OFR2 predicts that ordered Sn₀.₂₅Si₀.₇₅ (Cm) (remark: doubtful: it includes the strain energy of another functional's geometry) has an enthalpy of mixing ΔH_mix with respect to pure Cmcm silicon and Cmcm tin of 93.54 meV atom⁻¹.